compound & system & theory & remark & result \\
\hline
amorphous SiO$_{2}$ (low density) & one H2 molecule, saddle-point configuration at one amorphous cell's Si9O9 ring bottleneck, nearest atom 2.68 Å from the center in the gas-free matrix, minimum penetrant–matrix distance H–O 2.52 Å & r2SCAN+rVV10 & the glass is a bond-switching model; one of the path's saddles is unconfirmed, so the barrier may be too low & harmonic wavenumber ν̃ of the highest-frequency guest mode in a rigid glass matrix 4390 cm⁻¹; 2nd highest harmonic vibrational wavenumber of the guest in the rigid glass 410 cm⁻¹; rigid-host harmonic frequency ω of guest mode 3 (in descending order of frequency) 250 cm⁻¹; 4th highest harmonic frequency of the guest (host atoms fixed) 140 cm⁻¹; 5th highest harmonic frequency of the guest (host atoms fixed) 130 cm⁻¹ \\
porous OSG (SiCOH) with CH3/Si = 2/3 (Si$_{27}$C$_{18}$O$_{45}$H$_{54}$ cell) & one triplet O2 molecule, TS geometry at one supercell's bottleneck, centred 3 Å from the nearest atom of the empty host, with a closest O–H contact of 2.84 Å & r2SCAN+rVV10 & the glass is a bond-switching model; the search can miss sites where the gas takes an electron or reacts; a lower path may be missing; the top is approximate, as no saddle converged & harmonic wavenumber ν̃ of the highest-frequency guest mode in a rigid glass matrix 1640 cm⁻¹; 2nd highest harmonic vibrational wavenumber of the guest in the rigid glass 50 cm⁻¹; rigid-host harmonic frequency ω of guest mode 3 (in descending order of frequency) 40 cm⁻¹ \\